We ran r²SCAN+rVV10 on SiMe2(NMe2)2 adsorbed on bare bixbyite In2O3(111) (coverage 0.56 per nm², intact) and found that its closest bonding distance of adsorbate N to surface In is 2.42 Å, its largest Δd(Si-N) on adsorption is 0.103 Å, its largest Δd(C-N) on adsorption is 0.041 Å and its largest Δd(Si-C) on adsorption is -0.018 Å.